First-principles data

| Compound | Symmetry | Case | Method | Remark | Result |
|---|---|---|---|---|---|
| In3Al2N4As | R3m | -3% biaxial strain in (10-10), no Poisson relaxation | DFT (PBEsol) | - | lowest optical-branch frequency at the BZ center (negative for an imaginary mode) 33.95 cm⁻¹ |
| TiZrS2Se2 | P-3m1 | under 6 GPa | HSE06+D3(BJ) | - | lowest optical-branch frequency at the BZ center (negative for an imaginary mode) 58.09 cm⁻¹ |
| D022 TaPt3 | I4/mmm | - | MACE-MPA-0 (machine-learned potential) | - | lowest optical-branch frequency at the BZ center (negative for an imaginary mode) 88.94 cm⁻¹ |
| Al4NP2Bi | P-4m2 | - | BEEF-vdW | - | lowest optical-branch frequency at the BZ center (negative for an imaginary mode) 45.71 cm⁻¹ |
| Rb2NaTa3O9 | P-3m1 | - | DFT (PBEsol) | - | lowest optical-branch frequency at the BZ center (negative for an imaginary mode) -62.23 cm⁻¹; average ε_∞ 5.557; long-wavelength index of refraction (isotropic average) 2.357; linear birefringence (e-ray index minus o-ray index) -0.002 |
| Ba2ZrTiN4 | P4mm | -1.2% isotropic strain within the (001) plane | HSE06 hybrid DFT | - | lowest optical-branch frequency at the BZ center (negative for an imaginary mode) 79.60 cm⁻¹ |
| LiHgBr3 | C2/m | -1% biaxial strain in the (001) plane | HSE06+D3(BJ) | - | lowest optical-branch frequency at the BZ center (negative for an imaginary mode) 15.64 cm⁻¹ |
| CuSc2InN | P4/mmm | - | HSE06 hybrid DFT | - | lowest optical-branch frequency at the BZ center (negative for an imaginary mode) 85.33 cm⁻¹ |
| NS | P2_1/c | under 3 GPa | HSE06+D3 | doubtful: a label or description may not fit the structure that was computed | lowest optical-branch frequency at the BZ center (negative for an imaginary mode) 100.3 cm⁻¹ |
| GaAl2P2As | P3m1 | under 1.5 GPa | r2SCAN meta-GGA | - | lowest optical-branch frequency at the BZ center (negative for an imaginary mode) 72.76 cm⁻¹; average lattice thermal conductivity at 300 K 49.43 W/m-K; lattice thermal conductivity κ_⊥ (normal to c) at 300 K 55.25 W/m-K; c-axis lattice thermal conductivity at 300 K 37.79 W/m-K; average lattice thermal conductivity of the isotopically pure crystal at 300 K 50.25 W/m-K |
| KTlPb2Cl6 | R3 | - | DFT-LDA | doubtful: it relaxed to a cell whose proportions differ from the given one's by over 8% | lowest optical-branch frequency at the BZ center (negative for an imaginary mode) 38.73 cm⁻¹ |
| Cd4SSeTe2 | P-42m | +4.5% shear strain between [001] and [100] | Stillinger-Weber (force field) | - | lowest optical-branch frequency at the BZ center (negative for an imaginary mode) 78.14 cm⁻¹ |